r2SCAN with HSE06 band edges predicts that a substitutional carbon impurity at the oxygen site in monoclinic rubidium tantalate [C2/m] (most favourable growth environment for this defect, position 4i, (x, y, z) = (0.12, 0, 0.45)) has a defect formation energy with EF halfway between the VBM and CBM of 3.38 eV.